Computed values

1. amorphous InGaZnO4 (cooled at 3 K/ps), O atom (neighbours In at 2.02 Å (which has 5 O), In at 2.05 Å (5 O), In at 2.17 Å (5 O); 2.24 Å from the defect) at an O vacancy (charge +2; the missing O was bonded to 3 In; nearest metals In at 2.3 Å, In at 2.6 Å, In at 2.7 Å, Ga at 2.8 Å and Ga at 3.1 Å): r2SCAN ΔSCF (remark: not checked against measurements; a learned potential made the glass; without the cell's charged background, about 0.2 eV higher per unit of positive charge) O 1s binding energy relative to the average for oxygen in the defect-free film -0.11 eV